PBEsol on HSE06 geometries predicts that the arsenic–vacancy complex (As(Ga)–V(Ga)) in zinc blende GaAs (charge 0, spin 1/2, about C1 symmetry, nucleus: As with 3 Ga at 2.43 to 2.46 Å, with the most spin) (remark: probably depends on the cell's size; the isotropic part lacks core polarization; in a test radical the isotropic part was over 25% off the all-electron value) has an isotropic part of the ⁷⁵As hyperfine interaction of 255 MHz and a ⁷⁵As anisotropic hyperfine constant b (A∥ = a + 2b) of 99.5 MHz. HSE06 predicts that the arsenic–calcium complex (As(N)–Ca(Ga)) in alpha-GaN (charge 0, spin 1/2, about C3v symmetry, nucleus: As with 3 Ga at 2.28 Å and 1 Ca at 2.63 Å, part of the defect and with the most spin) (remark: the isotropic part lacks core polarization; in a test radical the isotropic part was over 25% off the all-electron value) has an isotropic part of the ⁷⁵As hyperfine interaction of -0.48 MHz and a ⁷⁵As anisotropic hyperfine constant b (A∥ = a + 2b) of 235 MHz.